{"compound": "tin telluride Sn₅Te₄", "space_group": "I4/mmm, no. 139", "method": "PBE+SOC", "density of states within about 0.2 eV of the Fermi energy [states/eV per atom]": 0.424}
{"compound": "lead calcium titanium oxide PbCaTi₂O₆", "space_group": "P4/mmm, no. 123", "method": "LDA", "bulk elastic modulus [GPa]": 205}